First-principles data

r2SCAN+rVV10 predicts that Na2HI (Cmcm) has a net spin moment of 0.0 μB per atom. r2SCAN+rVV10 predicts that K2ZnZrSe4 (Cm) has a volumetric mass density of 4.38 g/cm³, an energy above the lowest-energy combination of other phases of 17 meV atom⁻¹ and a cohesive energy (E_coh) of 3.92 eV atom⁻¹.